- Al(111) bonded to Nb-terminated NbB2(0001) (aluminium diboride type): r²SCAN+rVV10 reversible work per unit area to separate the interface into two free surfaces 4.05 J m⁻², W_ad (capped at 2γ_metal) 2.06 J m⁻², contact angle 0 °, separation between the metal and substrate slabs 2.28 Å
- RuAl(111) grown on ZrS2(0001): r²SCAN+rVV10 (remark: this method failed a lab check: work of separation) work per unit area to separate the interface into two free surfaces 1.99 J m⁻²
- P41212 Ti5Si4(001) on I4/mmm Ba2ZrO4(001): r²SCAN+rVV10 (remark: this method failed a lab check: work of separation) work per unit area to separate the interface into two free surfaces 1.36 J m⁻²
- SiC(110) (F-43m) grown on Cu3TaTe4(110): r²SCAN+rVV10 work per unit area to separate the interface into two free surfaces 0.84 J m⁻², minimum atom–atom distance between film and substrate 1.98 Å, interfacial dipole 0.57 eV